Simulation summary

When SiCl2I2* → SiCl2I* + I* on Si-terminated TiSi(210) (b < c < a) is calculated with harmonic transition-state theory on RPBE//rev-vdW-DF2 (remark: the barrier may be too low, as DFT didn't follow the whole path; it probably has a faster way to split), the 300 °C reverse rate constant per site at unit coverages, log10(k/s⁻¹) is 5.4 and the log10 of the reaction probability per gas-surface collision at 300 °C is -0.7.
When the conversion of adsorbed Ru(acac)3 and adsorbed atomic oxygen into adsorbed Ru(CH3C(O)CHC(CH2)O)(acac)2 and adsorbed OH on Ru(0001) (acac: acetylacetonate) is calculated with harmonic transition-state theory on optB88-vdW//rev-vdW-DF2 (remark: the same calculation in rev-vdW-DF2 missed its lab check on barriers; close to its periodic image, so may depend on the cell's size; the barrier may be too low, as DFT didn't follow the whole path), the 300 °C reverse rate constant per site at unit coverages, log10(k/s⁻¹) is -4.6.
We ran harmonic transition-state theory on RPBE//rev-vdW-DF2 on the reaction cyclo[CH(SiI)CHCHCHCH]* → (Cp)* + SiI* on Si-terminated NbSi2(10-12) (remark: a pose with a barely broken bond is lower; the barrier may be too low, as DFT didn't follow the whole path) and found that its 300 °C reverse rate constant per site at unit coverages, log10(k/s⁻¹) is 4.8.
We ran harmonic transition-state theory on optB88-vdW//rev-vdW-DF2 on the elementary step NH3(ads) + I(ads) → NH2(ads) + HI(ads) on tetragonal MoSi2(112) with Si termination (remark: the same calculation in rev-vdW-DF2 missed its lab check on barriers) and found that its 300 °C reverse rate constant per site at unit coverages, log10(k/s⁻¹) is 12.2.
When the reaction Zn(C2H5)Cl* → Zn(C2H5)* + Cl* on Mo(110) is calculated with harmonic transition-state theory on RPBE//rev-vdW-DF2 (remark: no saddle, as the path falls straight to the products; a reactant or product has no intact minimum), the 300 °C reverse rate constant per site at unit coverages, log10(k/s⁻¹) is 3.2.
When dissociation of adsorbed CCCC into 2 adsorbed C2 on the Al/Co-terminated CoAl(110) surface is calculated with harmonic transition-state theory on rev-vdW-DF2 (remark: this method missed its lab check on barriers; the program warned about an electronic state), the 300 °C reverse rate constant per site at unit coverages, log10(k/s⁻¹) is 2.2.
We ran harmonic transition-state theory on optB88-vdW//rev-vdW-DF2 on the reaction Al(iPr-amd)I* → Al(iPr-amd)* + I* on Al/Ni-terminated NiAl(110) (iPr-amd: N,N'-diisopropylacetamidinate) (remark: the same calculation in rev-vdW-DF2 missed its lab check on barriers) and found that its 300 °C reverse rate constant per site at unit coverages, log10(k/s⁻¹) is 10.6.
When the reaction H2* → 2 H* on Ir(111) precovered with 2.5 (EtCp) per nm² (1.61 nm² cell) is calculated with harmonic transition-state theory on RPBE//rev-vdW-DF2 (remark: the saddle is mainly another motion than the bond's breaking), the 300 °C reverse rate constant per site at unit coverages, log10(k/s⁻¹) is 3.0 and the log₁₀ of the reaction probability per gas-surface collision at 300 °C, without blocking by the layer is -8.5.
When the reaction Rh(CH3CH(CH2)CH3)(PF3)2* → Rh(CH3C(CH2)CH3)(PF3)2* + H* on Al/Rh-terminated RhAl(110) is calculated with harmonic transition-state theory on rev-vdW-DF2 (remark: this method missed its lab check on barriers; a bond is so stretched that an adsorbate may be little more than its pieces; further bonds break past the saddle), the 300 °C reverse rate constant per site at unit coverages, log10(k/s⁻¹) is 5.3.
When Ti(CH3)Cl2* + AlH3Cl* -> TiH(CH3)Cl2* + AlH2Cl* on γ-TiAl(110) with Al termination is calculated with harmonic transition-state theory on RPBE//rev-vdW-DF2 (remark: a bond is so stretched that an adsorbate may be little more than its pieces; no saddle, as the path falls straight to the products), the 300 °C reverse rate constant per site at unit coverages, log10(k/s⁻¹) is 9.6.
We ran harmonic transition-state theory on RPBE//rev-vdW-DF2 on surface decomposition of SiH2I2* to SiH2I* + I* on the Si termination of TiSi2(111) in the C54 phase (remark: it probably has a faster way to split) and found that its 300 °C reverse rate constant per site at unit coverages, log10(k/s⁻¹) is 3.1 and its log10 of the reaction probability per gas-surface collision at 300 °C is -9.5.
We ran harmonic transition-state theory on r²SCAN+rVV10//rev-vdW-DF2 on SiH2F(a) → SiHF(a) + H(a) on the Rh(211) facet (remark: the same calculation in rev-vdW-DF2 missed its lab check on barriers; the slab's lower magnetic state isn't used) and found that its 300 °C reverse rate constant per site at unit coverages, log10(k/s⁻¹) is 4.6.
When the reaction N(CH3)2* + NH3* → HN(CH3)2* + NH2* on Mo/N-terminated β-Mo2N(001) is calculated with harmonic transition-state theory on optB88-vdW//rev-vdW-DF2 (remark: the same calculation in rev-vdW-DF2 missed its lab check on barriers), the 300 °C reverse rate constant per site at unit coverages, log10(k/s⁻¹) is 11.0.
We ran harmonic transition-state theory on RPBE//rev-vdW-DF2 on *SiCl2I2 → *SiCl2I + *I on t-WSi2(112) (tetragonal phase, Si-terminated) and found that its 300 °C reverse rate constant per site at unit coverages, log10(k/s⁻¹) is 4.5 and its log10 of the reaction probability per gas-surface collision at 300 °C is -1.0.
When the reaction AlI* + H* → Al* + HI* on Al-terminated Al3Ta(110) is calculated with harmonic transition-state theory on r²SCAN+rVV10//rev-vdW-DF2 (remark: the same calculation in rev-vdW-DF2 missed its lab check on barriers; probably too high; only an estimate, as no saddle converged), the 300 °C reverse rate constant per site at unit coverages, log10(k/s⁻¹) is 13.1.
When Si3H8* dissociation to SiH3SiHSiH3* and H* on NiSi(010) with mixed Ni/Si termination (indexed with b < a < c) is calculated with harmonic transition-state theory on rev-vdW-DF2 (remark: this method missed its lab check on barriers; the surface itself rearranges; a bond is so stretched that an adsorbate may be little more than its pieces; further bonds break past the saddle), the 300 °C reverse rate constant per site at unit coverages, log10(k/s⁻¹) is 5.0.